DFT results

According to DFT-r2SCAN, tetragonal CoGeZn (space group P4/nmm) has an average Bader charge of Co of -0.20 e, an average Bader charge of Zn of 0.38 e and an average Bader charge of Ge of -0.19 e. According to r²SCAN+U shifted to the HSE06 gap, monoclinic FeO3Rb3 (space group C2/m) has a long-wavelength refractive index of 1.76, an electronic part of the relative permittivity (εel) of 3.09, a refractive index at 589 nm of 1.80, a long-wavelength birefringence of 0.091, a birefringence at a wavelength of 589 nm of 0.110 and an Abbe number (νd) of 24. According to DFT-r2SCAN, monoclinic GaO4V (space group C2/m) has an energy separation between the two highest valence bands of 0.02 eV. At the r²SCAN+rVV10 level, monoclinic K2PuTbTe4 (space group P2/m) shows an electron effective mass along b of 5.5 m0, an effective mass of electrons along the crystallographic a axis of 16 m0 and an effective mass of electrons along the ab-plane normal of 49 m0. At the DFT-r2SCAN level, orthorhombic B4CoGd (space group Pbam) shows a first-neighbor distance r(B–B) of 1.70 Å, a first-neighbor distance r(Co–B) of 2.21 Å and a first-neighbor distance r(Gd–B) of 2.60 Å. At the r²SCAN+U level, monoclinic F12Fe3Rb4 (space group C2/m) shows an energy offset ΔE to the next same-spin valence band of 2.29 eV and an energy distance to the opposite-spin VBM of 2.06 eV. According to DFT-r2SCAN, cubic Ca2FO6Ta2 (space group Fd-3m) has a bulk modulus under hydrostatic loading of 152 GPa. According to DFT-r2SCAN, orthorhombic Cu3GaZr2 (space group Fmmm) has a n(Zr 4d) per atom summed over filled states of 3.2, a centroid of the occupied Zr 4d PDOS (EF = 0) of -2.22 eV, a n(Cu 3d) per atom summed over filled states of 9.7, a centroid of the occupied Cu 3d PDOS (EF = 0) of -3.34 eV, a n(Ga 4s) per atom summed over filled states of 1.2 and a centroid of the occupied Ga 4s PDOS (EF = 0) of -6.89 eV.